Calculated properties

ferroelectric orthorhombic HfO₂, N_O, on the O site with 3 Hf neighbours at a mean 2.10 Å, net spin 1 μB at charge 0 and 0 μB at charge -1, in a metastable form at charge -1 / HSE06 + one-dimensional multiphonon theory (remark: from an extrapolated curve; other routes probably dominate; such values missed their lab check badly, and real capture can be far faster) / hole capture cross-section σp at room temperature via direct multiphonon emission, defect charge q = -1 before capture: 2e-16 cm² / hole capture cross-section σp at 150 K via direct multiphonon emission, defect charge q = -1 before capture: 8.2e-17 cm² / hole capture cross-section σp at 450 K via direct multiphonon emission, defect charge q = -1 before capture: 5.5e-16 cm² / direct multiphonon hole capture coefficient at room temperature for the defect in charge state -1: 1.3e-09 cm³/s / thermal activation energy of σp near 300 K, hole capture by the defect in charge state -1: 0.06 eV
GaN, Ge_Ga-V_Ga pair, net spin 2 μB at charge 0 and 1 μB at charge -1 / HISS + one-dimensional multiphonon theory with HSE06 coupling (remark: from an extrapolated curve; other routes probably dominate; such values missed their lab check badly, and real capture can be far faster) / hole capture cross-section σp at room temperature via direct multiphonon emission, defect charge q = -1 before capture: 1.1e-18 cm²
Si, Cᵢ-Nᵢ pair, net spin 1 μB at charge 0 and 0 μB at charge -1 / r²SCAN + one-dimensional multiphonon theory with HSE06 coupling (remark: from an extrapolated curve; other routes probably dominate; such values missed their lab check badly, and real capture can be far faster) / hole capture cross-section σp at room temperature via direct multiphonon emission, defect charge q = -1 before capture: 3.1e-22 cm²
4H-SiC in P63mc, Sc on Si's site next to interstitial H, on the quasi-cubic site of Si, net spin 1 μB at charge -1 and 0 μB at charge -2, in a metastable form at charge -1 / r²SCAN + one-dimensional multiphonon theory with HSE06 coupling (remark: one charge is never the lowest (negative U); from an extrapolated curve; other routes probably dominate; such values missed their lab check badly, and real capture can be far faster) / hole capture cross-section σp at room temperature via direct multiphonon emission, defect charge q = -2 before capture: 8e-17 cm²
rutile SnO2 in P42/mnm, Os on Sn's site, net spin 2 μB at charge +2 and 3 μB at charge +1, in a metastable form at charge +2 / HISS + one-dimensional multiphonon theory with HSE06 coupling (remark: from an extrapolated curve; other routes probably dominate; such values missed their lab check badly, and real capture can be far faster) / hole capture cross-section σp at room temperature via direct multiphonon emission, defect charge q = +1 before capture: 3.9e-20 cm²
alpha-Al₂O₃ in R3̄c, #167, Pb_Al, net spin 0 μB at charge +1 and 1 μB at charge 0 / HSE06 + one-dimensional multiphonon theory (remark: other routes probably dominate; such values missed their lab check badly, and real capture can be far faster) / direct nonradiative multiphonon electron capture cross section at room temperature, initial charge state +1: 1.1e-20 cm² / direct nonradiative multiphonon electron capture cross section at T = 150 K, initial charge state +1: 1.8e-21 cm² / direct nonradiative multiphonon electron capture cross section at T = 450 K, initial charge state +1: 1e-19 cm² / direct multiphonon rate coefficient for electron capture at room temperature into the defect with initial charge q = +1: 2.2e-13 cm³/s / local Arrhenius activation energy of the electron-capture cross-section σn at about 300 K, trap charge +1 before capture: 0.12 eV
bixbyite In₂O₃ in Ia3̄, #206, C_O-Hᵢ pair, net spin 1 μB at charge 0 and 0 μB at charge -1 / HISS + one-dimensional multiphonon theory with HSE06 coupling (remark: one charge is never the lowest (negative U); the carrier changes its orbital on the way; the host also self-traps holes; from an extrapolated curve; other routes probably dominate; such values missed their lab check badly, and real capture can be far faster) / hole capture cross-section σp at room temperature via direct multiphonon emission, defect charge q = -1 before capture: 1.2e-22 cm²
beta-Ga2O3 in C2/m, vanadium (V, which isn't a vacancy) on Ga's site, on the Ga site with 4 O neighbours at a mean 1.84 Å, net spin 0 μB at charge +2 and 1 μB at charge +1, in a metastable form at charge +1 / HISS + one-dimensional multiphonon theory with HSE06 coupling (remark: other routes probably dominate; such values missed their lab check badly, and real capture can be far faster) / direct nonradiative multiphonon electron capture cross section at room temperature, initial charge state +2: 8.6e-20 cm²
rutile TiO₂, Mo_Ti, net spin 1 μB at charge +1 and 2 μB at charge 0 / r²SCAN + one-dimensional multiphonon theory with HSE06 coupling (remark: depends on the cell's size; from an extrapolated curve; other routes probably dominate; such values missed their lab check badly, and real capture can be far faster) / direct nonradiative multiphonon electron capture cross section at room temperature, initial charge state +1: 1.5e-17 cm²
bixbyite Y₂O₃, Cu_Y, on the Y site with 6 O neighbours at a mean 2.28 Å, net spin 2 μB at charge +2 and 1 μB at charge +1 / HSE06 + one-dimensional multiphonon theory (remark: the same atoms are lower as another defect; the host also self-traps holes; such values missed their lab check badly, and real capture can be far faster) / hole capture cross-section σp at room temperature via direct multiphonon emission, defect charge q = +1 before capture: 5.6e-21 cm² / hole capture cross-section σp at 150 K via direct multiphonon emission, defect charge q = +1 before capture: 7.2e-23 cm² / hole capture cross-section σp at 450 K via direct multiphonon emission, defect charge q = +1 before capture: 4.8e-20 cm² / direct multiphonon hole capture coefficient at room temperature for the defect in charge state +1: 3.8e-14 cm³/s / thermal activation energy of σp near 300 K, hole capture by the defect in charge state +1: 0.15 eV
antiferrodistortive SrTiO₃, Co_Ti, net spin 3 μB at charge 0 and 4 μB at charge -1, in a metastable form at charge 0 / r²SCAN + one-dimensional multiphonon theory with HSE06 coupling (remark: a lower electronic state was found; the spin is unsure; depends on the cell's size; may include a distortion of the host itself; other routes probably dominate; such values missed their lab check badly, and real capture can be far faster) / hole capture cross-section σp at room temperature via direct multiphonon emission, defect charge q = -1 before capture: 5.9e-16 cm²